Formula & Space group & System & Functional & Directional harmonic mean hole mass ⟨1/mh*⟩⁻¹ [mₑ] \\
\hline
monoclinic C₁₆H₆Cl₂N₄ & P2₁/c & external pressure of 4 GPa & DFT (LDA) & 1.461 \\
monoclinic Sr₆TeS₄Se & C2/m & - & SCAN & 0.546 \\